{"compound": "clean TiC (100) facet", "system": "bis(cyclopentadienyl)ruthenium adsorbed, 1.21 nm² supercell", "method": "r2SCAN+rVV10", "shortest carbon–titanium distance, from the molecule to the surface [Å]": 3.15, "Bader net charge of the adsorbate [e]": -0.01}